{"formula": "2-cation-layer rutile (P42/mnm) GeO₂(110) slab in vacuum", "case": "pristine surface", "xc": "r2SCAN+rVV10", "remark": "not checked against measurements", "average bond length in cation layer 1 from the surface (averaged over both surfaces) [Å]": 1.872}
{"formula": "free-standing (010) slab of polar orthorhombic (Pca21) Hf₀.₅Zr₀.₅O₂ with 6 cation layers", "case": "polarization along the c axis, alternating Hf/Zr layers, coverage of 1 HCl per 27 Å² on each surface", "xc": "r2SCAN+rVV10", "remark": "not checked against measurements", "average bond length in cation layer 1 from the surface (averaged over both surfaces) [Å]": 2.158, "average bond length in cation layer 2 from the surface (averaged over both surfaces) [Å]": 2.140, "average bond length in cation layer 3 from the surface (averaged over both surfaces) [Å]": 2.142}
{"formula": "free-standing (2̄01) nanosheet of β-Ga₂O₃ (C2/m) containing 10 layers of cations", "case": "hkl relative to a 12.2 Å × 3.0 Å × 5.8 Å cell, unpassivated", "xc": "r2SCAN+rVV10", "remark": "not checked against measurements", "average bond length in cation layer 1 from the surface (averaged over both surfaces) [Å]": 1.915, "average bond length in cation layer 2 from the surface (averaged over both surfaces) [Å]": 1.927, "average bond length in cation layer 3 from the surface (averaged over both surfaces) [Å]": 1.930, "average bond length in cation layer 4 from the surface (averaged over both surfaces) [Å]": 1.930, "average bond length in cation layer 5 from the surface (averaged over both surfaces) [Å]": 1.930}
{"formula": "I41/amd TiO₂ (anatase) as a freestanding (110) slab 18 cation layers thick", "case": "pristine surface", "xc": "r2SCAN+rVV10", "remark": "not checked against measurements", "average bond length in cation layer 1 from the surface (averaged over both surfaces) [Å]": 1.812, "average bond length in cation layer 2 from the surface (averaged over both surfaces) [Å]": 1.958, "average bond length in cation layer 3 from the surface (averaged over both surfaces) [Å]": 1.930, "average bond length in cation layer 4 from the surface (averaged over both surfaces) [Å]": 1.951, "average bond length in cation layer 5 from the surface (averaged over both surfaces) [Å]": 1.941, "average bond length in cation layer 6 from the surface (averaged over both surfaces) [Å]": 1.947}
{"formula": "free-standing (111) slab of polar orthorhombic (Pca21) ZrO₂ with 3 cation layers", "case": "c-axis polarization, 4 H₂O added to each side of the slab, in-plane cell area 46 Å²", "xc": "r2SCAN+rVV10", "remark": "not checked against measurements", "mean bond length in cation plane 1 from the P+ surface [Å]": 2.133, "mean bond length in cation plane 2 from the P+ surface [Å]": 2.136, "mean bond length in cation plane 3 from the P+ surface [Å]": 2.141}
{"formula": "free-standing (100) film of 3 cation layers cut from body-centred tetragonal (P42/mnm) GaN", "case": "hkl relative to a 5.5 Å × 5.5 Å × 3.2 Å cell, unpassivated", "xc": "r2SCAN+rVV10", "remark": "not checked against measurements", "average bond length in cation layer 1 from the surface (averaged over both surfaces) [Å]": 1.892, "average bond length in cation layer 2 from the surface (averaged over both surfaces) [Å]": 1.934}
{"formula": "a free-standing (001) film of 4 cation layers cut from monoclinic (P21/c) HfO2", "case": "with 2 H2O taken up on each face per 26 Å² cell", "xc": "r2SCAN+rVV10", "remark": "not checked against measurements", "average bond length in cation layer 1 from the surface (averaged over both surfaces) [Å]": 2.131, "average bond length in cation layer 2 from the surface (averaged over both surfaces) [Å]": 2.123}
{"formula": "unsupported (010) nanosheet of 10 cation layers taken from the θ polymorph of Al₂O₃ (C2/m)", "case": "hkl relative to a 11.8 Å × 2.9 Å × 5.6 Å cell, unpassivated", "xc": "r2SCAN+rVV10", "remark": "not checked against measurements", "average bond length in cation layer 1 from the surface (averaged over both surfaces) [Å]": 1.763, "average bond length in cation layer 2 from the surface (averaged over both surfaces) [Å]": 1.810, "average bond length in cation layer 3 from the surface (averaged over both surfaces) [Å]": 1.848, "average bond length in cation layer 4 from the surface (averaged over both surfaces) [Å]": 1.850, "average bond length in cation layer 5 from the surface (averaged over both surfaces) [Å]": 1.850}
{"formula": "substrate-free film of 5 cation layers cut parallel to (0001) from a wurtzite-type AlN crystal (P63mc)", "case": "bare, faces named by its polarization as cut", "xc": "r2SCAN+rVV10", "remark": "not checked against measurements; the film left that phase as it relaxed, and what it became depends on the search", "mean bond length in cation plane 1 from the P+ surface [Å]": 1.811, "mean bond length in cation plane 2 from the P+ surface [Å]": 1.814, "mean bond length in cation plane 3 from the P+ surface [Å]": 1.818, "mean bond length in cation plane 4 from the P+ surface [Å]": 1.814, "mean bond length in cation plane 5 from the P+ surface [Å]": 1.811}
{"formula": "a free-standing (100) film of 5 cation layers cut from rock salt (Fm-3m) ZnO", "case": "bare", "xc": "r2SCAN+rVV10", "remark": "not checked against measurements", "average bond length in cation layer 1 from the surface (averaged over both surfaces) [Å]": 2.125, "average bond length in cation layer 2 from the surface (averaged over both surfaces) [Å]": 2.132, "average bond length in cation layer 3 from the surface (averaged over both surfaces) [Å]": 2.127}
{"formula": "free-standing (10-11) film of 4 cation layers cut from hexagonal (P-3m1) La2O3", "case": "hkl relative to a 3.9 Å × 3.9 Å × 6.1 Å cell, unpassivated", "xc": "r2SCAN+rVV10", "remark": "not checked against measurements", "average bond length in cation layer 1 from the surface (averaged over both surfaces) [Å]": 2.357, "average bond length in cation layer 2 from the surface (averaged over both surfaces) [Å]": 2.442}